Computed values

r²SCAN run on monoclinic Pt2AgNiSi4 (space group No. 6), +3% (001) biaxial strain finished: unit-cell parameter a = 5.677 angstrom, lattice parameter b = 3.657 angstrom, length of lattice vector c = 5.854 angstrom, D_calc = 9.141 g/cm3, ⟨d_NN⟩ = 2.388 angstrom, shortest Ni–neighbor distance in the first coordination shell = 2.356 angstrom
HSE06+D3 run on α-CF4 (space group No. 15), 6 GPa finished: electron effective mass = 0.63 m_0
PET-OMat-S+D3(BJ) (machine-learned potential) run on tetragonal CdGa2SiAs4 (space group No. 121) finished: C44 = 43.83 GPa, Poisson's ratio (Hill) = 0.279, isotropic aggregate V_P = 4.626 km/s, transverse acoustic velocity v_T in polycrystalline form = 2.562 km/s, Θ_D (elastic) = 297.0 K
MACE-MPA-0 (machine-learned potential) run on Hf8NiPd (space group P4/mmm), +1% uniaxial strain along [110] finished: E_strained − E_unstrained = 0.512 meV/atom, stress along the uniaxial loading direction (positive for tension) = 0.825 GPa
MS-PBEl run on monoclinic HfZrCoSi2 (space group No. 12) finished: density of states within about 0.2 eV of the Fermi energy = 0.662 states/eV per atom
rev-vdW-DF2 run on hexagonal VTe2 (space group No. 186), +0.75% (0001) biaxial strain finished: relative change in the (0001) interplanar spacing = -0.852 %
r²SCAN run on orthorhombic Au6Ni5 (space group No. 71) finished: V/N = 14.8 Å³ per atom
r²SCAN run on tetragonal La4Pb2O (space group No. 139), at the lattice parameters of La4Sn2O (remark: doubtful: the average over energy may be far from the value at the Fermi level itself, and can even change the other way) finished: density of states within about 0.2 eV of the Fermi energy = 1.181 states/eV per atom
GGA-PBEsol run on trigonal Pd7Ni2Sn2Sb (space group No. 164) finished: V/N = 15.2 Å³ per atom
HSE run on cubic TlNiF3 (space group No. 221), at the lattice parameters of TlPdF3 finished: modulus of rigidity (Hill average) = 23.69 GPa, Hill-averaged Young's modulus = 60.04 GPa, C11 = 63.79 GPa, C12 = 32.49 GPa, C44 = 31.29 GPa, largest local magnetic moment (spin contribution) = 1.849 μ_B
r²SCAN run on hexagonal Ta4SnC2Se (space group No. 187) finished: density of states within about 0.2 eV of the Fermi energy = 0.354 states/eV per atom
optB86b-vdW run on ScIr2Al (space group Fm-3m) finished: V/N = 15.0 Å³ per atom
BEEF-vdW run on RhNiAgIn3 (space group Amm2), -1% biaxial strain in the (001) plane finished: V/N = 17.9 Å³ per atom
optPBE-vdW run on triclinic C4H5N3O2 (space group No. 1) finished: theoretical band-gap energy = 2.10 eV
HSE run on hexagonal Co4PtCu (space group No. 174) (remark: doubtful: it includes the strain energy of another functional's geometry) finished: ΔE_f = -0.07 eV atom⁻¹
r²SCAN+rVV10 run on trigonal TiMoReS6 (space group No. 156), 2 GPa finished: density of states within about 0.2 eV of the Fermi energy = 0.324 states/eV per atom, near-E_F spin polarization = 52.52 %, largest local magnetic moment (spin contribution) = 0.472 μ_B
BEEF-vdW run on tetragonal Ti2FeIr2CuGa2 (space group No. 115) finished: net magnetization = 0.16 Bohr magnetons per atom
r²SCAN run on cubic ordered Mg0.75Cd0.25IrRhAl (space group No. 215) finished: ΔE_f = -0.74 eV atom⁻¹
GGA-PBEsol run on GaAl5As6 (space group Pmm2), at 2 GPa finished: lowest optical-branch frequency at the BZ center (negative for an imaginary mode) = 59.16 cm^-1
r²SCAN run on tetragonal NpP2 (space group No. 129) finished: ΔE_f = -0.96 eV atom⁻¹
GGA-PBEsol run on orthorhombic Pt3AgCu4 (space group No. 25) finished: density of states within about 0.2 eV of the Fermi energy = 0.495 states/eV per atom
r²SCAN run on trigonal V3FeAl2C2 (space group No. 156), -2% (0001) biaxial strain finished: net magnetization = 0.23 Bohr magnetons per atom
mBJ run on monoclinic BaSiSb2O8 (space group No. 12) finished: electron effective mass = 0.63 m_0
r²SCAN run on hexagonal LuV2 (space group No. 191) finished: Θ_D (elastic) = 301.6 K
SevenNet-l3i5 (machine-learned potential) run on NiPb4 (space group P3121) finished: ΔE_f = 0.04 eV atom⁻¹
r²SCAN run on orthorhombic YLuO3 (space group No. 62) finished: unit-cell parameter a = 5.866 angstrom, lattice parameter b = 8.267 angstrom, length of lattice vector c = 5.585 angstrom, D_calc = 7.648 g/cm3, ⟨d_NN⟩ = 2.197 angstrom, shortest Lu–neighbor distance in the first coordination shell = 2.177 angstrom
r²SCAN run on monoclinic RbAlP (space group No. 12), at the lattice parameters of RbInP finished: Θ_D (elastic) = 218.6 K
r²SCAN run on orthorhombic Hf3Ta3Si4 (space group No. 38), under uniaxial strain of +2% in the [100] direction, other dimensions fixed finished: ⟨d_NN⟩ = 2.562 angstrom, shortest Ta–neighbor distance in the first coordination shell = 2.634 angstrom, maximum first-shell bond length around tantalum = 2.756 angstrom
ωB97X run on trigonal ordered Hg0.25Mg0.75S0.75Te0.25 (space group No. 156) finished: theoretical min. direct gap = 5.124 eV
DFT-LDA run on HfFeIr2 (space group P4/mmm) finished: V/N = 14.2 Å³ per atom
HSEsol+SOC run on monoclinic HgN2 (space group No. 12) finished: theoretical min. direct gap = 1.618 eV
GGA-PBEsol run on orthorhombic LuVPO (space group No. 51), -1% (100) biaxial strain finished: net magnetization = 0.00 Bohr magnetons per atom